Within LDA, Re₂Si (P6₃/mmc) (remark: doubtful: it includes the strain energy of another functional's geometry) is found to have a formation energy of 0.24 eV/atom. Pt₂TiZrSi₄ (Pm) was studied in PBE, where its lattice constant a equals 5.256 Å, its lattice constant b equals 4.053 Å, its lattice constant c equals 5.748 Å, its density equals 8.702 g/cm³, its mean distance to the nearest neighbour equals 2.574 Å and its β of the conventional cell equals 90.23 °. Within PBEsol, SnTiCaSrO₆ (P4mm) (remark: doubtful) is found to have a hole mass (harmonic mean over directions) of 1.226 m_e. Within PBE, Pt₂PdS₃ (Cmc2₁) is found to have a formation energy of -0.16 eV/atom. Within LDA, RbMgHBr2 (Pmmm) is found to have a computed smallest direct gap of 3.902 eV. Within r2SCAN, In₂NSb (P4̄m2) (remark: doubtful) is found to have a density of states within about 0.2 eV of the Fermi level of 0.386 states/eV per atom and a mean Fermi velocity of 5.256 10⁵ m/s. SiSSe (P3m1) (+2.25% shear strain between [1-100] and [0001]) was studied in GW (G₀W₀@PBE), where its computed smallest direct gap equals 2.253 eV. AlInSc₃N₅ (R3m) (+3% biaxial strain in the (0001) plane, other dimensions held) was studied in r2SCAN, where its hole mass (harmonic mean over directions) equals 0.615 m_e, its energy relative to the unstrained cell equals 31.20 meV/atom and its mean in-plane stress, positive in tension equals 14.41 GPa. Hf₇CN₆ (R3̄m) (-2% biaxial strain in the (0001) plane) was studied in r2SCAN, where its strain normal to the (0001) plane equals 1.628 %. Ga4AlAs5 (Cm) was studied in PET-OMat-S+D3(BJ) (machine-learned potential), where its lowest optical phonon at the zone centre (negative if imaginary) equals 64.69 cm⁻¹. VTiO₄ (I4̄m2) was studied in PBE (remark: doubtful: it includes the strain energy of another functional's geometry), where its formation energy equals -2.74 eV/atom. MnBr₂ (C2/m) (-0.8% biaxial strain in the (001) plane) was studied in LDA, where its magnetic moment equals 0.00 μB/atom. PtFe3 (P4/mmm) was studied in WC, where its density of states within about 0.2 eV of the Fermi level equals 0.968 states/eV per atom, its spin polarisation near the Fermi level equals -53.29 % and its largest spin moment on one atom equals 2.740 μB. Experimentally, PtFe3 (ordered fcc, Pm-3m) has an ordered moment of 2.7 μB (for Fe). beta-Li₂SO₄ (-2.25% uniaxial strain along [010]) was studied in PBE+D3, where its computed smallest direct gap equals 6.384 eV. CrLi₃S₄ (P4̄3m) was studied in HSEsol, where its computed band gap equals 0.00 eV. Au₃CuSn₄ (P3̄m1) (-2% biaxial strain in the (0001) plane) was studied in PBE, where its density of states at the Fermi level equals 0.355 states/eV per atom, its energy relative to the unstrained cell equals 8.555 meV/atom and its mean in-plane stress, positive in tension equals -2.856 GPa. AlGa₅As₆ (C222) was studied in r2SCAN+D3(BJ), where its electron effective mass equals 0.05 m_e. Within PBEsol, Ta₂BaLi₂O₇ (I4/mmm) is found to have a volume of 12.0 Å³/atom. Within BLYP, Zr₁₀Ge₇ (P3̄1m) (remark: doubtful: it includes the strain energy of another functional's geometry) is found to have a formation energy of -0.63 eV/atom. Within LDA, TlAlSe2 (I4/mcm) (on the lattice of TlGaSe2) is found to have a bulk modulus of 39 GPa. Within PBEsol, Co4InAlB4 (Cmmm) is found to have a volume of 9.5 Å³/atom. rock-salt LiCl (-2% biaxial strain in the (001) plane) was studied in r2SCAN, where its electron effective mass equals 0.47 m_e. Within PBEsol, Sr2CdReO6 (Fm-3m) is found to have a largest spin moment on one atom of 0.674 μB. Co₈BN (P4̄2m) was studied in PBEsol, where its formation energy equals 0.37 eV/atom. Within r2SCAN+rVV10, Ga₂B₂N₃As (Pmm2) (at 1 GPa) is found to have an electron effective mass of 0.32 m_e. VZrHfN₃ (P3̄m1) (P-3m1 order with 33% unlike pairs) was studied in PET-MAD-S 1.6 (machine-learned potential), where its transverse speed of sound in a polycrystal equals 3.849 km/s and its elastic Debye temperature equals 575.3 K. In₃Zr (Pm3̄m) was studied in PBEsol, where its density of states within about 0.2 eV of the Fermi level equals 0.566 states/eV per atom, its shear modulus (Hill average) equals 22.14 GPa, its Young's modulus (Hill average) equals 61.04 GPa, its elastic constant C11 equals 102.0 GPa, its elastic constant C12 equals 74.53 GPa and its elastic constant C44 equals 30.47 GPa. MoWS₂Se₂ (Pm) was studied in PBE+D3(BJ), where its formation energy equals -0.80 eV/atom. Within PBE+D3(BJ), BiSb₃Te₆ (C2/m) is found to have a formation energy of -0.15 eV/atom. Within r2SCAN, MnNbSn2 (P21) is found to have a computed band gap of 0.00 eV. ordered Sn₀.₃Ge₀.₁Si₀.₆ (R3m) was studied in PET-MAD-S 1.6 (machine-learned potential), where its shear modulus (Hill average) equals 36.68 GPa, its Young's modulus (Hill average) equals 92.96 GPa, its elastic constant C11 equals 118.6 GPa, its elastic constant C12 equals 42.82 GPa, its elastic constant C13 equals 35.37 GPa and its elastic constant C33 equals 135.1 GPa. Within SCAN, a 2D sheet of Bi₂MnTe₄ is found to have an ionization potential of 4.99 eV.